{"formula": "hydroxylated alpha-phase Al2O3 (0001) with 15.3 × 10¹⁴ bridging OH groups per cm²", "case": "C atom (in C2H7OSi; bonded to 3 H and Si; one of 2 alike) of the adsorbed product of the step O-SiMe2(NMe2)* + H2O → O-SiMe2(OH)* + HNMe2 (earlier: SiMe2(NMe2)2 binds at O-H and loses NMe2 as HNMe2), coverage 0.73 per nm²", "xc": "r2SCAN+rVV10", "remark": "the product may have lower forms", "internuclear distance of the carbon-hydrogen bond [Å]": 1.09, "internuclear distance of the carbon-silicon bond [Å]": 1.86, "vertical distance above the highest heavy atom of the adsorbate-free surface [Å]": 2.7}